{"formula": "tetragonal TiTa2NbC4", "sg": "#99", "case": "Mo_{Ta} center (site 1 of 2), substitution level 1/8", "xc": "optPBE-vdW", "remark": "doubtful", "substitution energy [eV]": 1.40}
{"formula": "orthorhombic Pd13In3", "sg": "#38", "case": "Ga_{In} center (next to 1 In and 11 Pd), substitution level 1/6", "xc": "HSE06", "substitution energy [eV]": -0.04}
{"formula": "triclinic Cd2ZnTe3", "sg": "#1", "case": "Se_{Te} center (site 6 of 6), substitution level 1/12", "xc": "PBEsol", "substitution energy [eV]": -0.36}
{"formula": "monoclinic Y5S7", "sg": "#12", "case": "Br_{S} center (site 2 of 4), substitution level 1/21", "xc": "MACE-MPA-0 (machine-learned potential)", "substitution energy [eV]": 0.99}
{"formula": "orthorhombic ordered Cd0.2Zn0.8S0.4Se0.6", "sg": "#44", "case": "I_{S} center (next to 4 Zn), substitution level 1/6", "xc": "r2SCAN+D4", "remark": "doubtful: it includes the strain energy of another functional's geometry", "substitution energy [eV]": 2.50}
{"formula": "monoclinic ordered Cd0.875Hg0.125S0.875Se0.125", "sg": "#8", "case": "Al_{Cd} center (site 4 of 5), substitution level 1/14", "xc": "r2SCAN+D3(BJ)", "substitution energy [eV]": -0.08}
{"formula": "orthorhombic MnFe2Ga3", "sg": "#65", "case": "Zn_{Fe} center, substitution level 1/12", "xc": "SevenNet-0 (machine-learned potential)", "substitution energy [eV]": 0.29}
{"formula": "karrooite (MgTi2O5)", "sg": "#63", "case": "In_{Ti} center, substitution level 1/12", "xc": "PBEsol", "substitution energy [eV]": 7.32}
{"formula": "rhombohedral CdCN2", "sg": "#166", "case": "Al_{C} center, substitution level 1/16", "xc": "HSE06", "remark": "doubtful: it includes the strain energy of another functional's geometry", "substitution energy [eV]": 3.39}
{"formula": "hexagonal-diamond Ge", "sg": "P63/mmc", "case": "Cl substituting for Ge, 1 in 36", "xc": "optPBE-vdW", "remark": "doubtful: it includes the strain energy of another functional's geometry", "substitution energy [eV]": 1.07}
{"formula": "YHfGe", "sg": "P4/nmm", "case": "Sc substituting for Hf, 1 in 8", "xc": "optB88-vdW", "remark": "doubtful: it includes the strain energy of another functional's geometry", "substitution energy [eV]": -0.09}
{"formula": "tetragonal MnN", "sg": "#139", "case": "B_{N} center, substitution level 1/16", "xc": "SevenNet-0 (machine-learned potential)", "remark": "doubtful", "substitution energy [eV]": 0.88}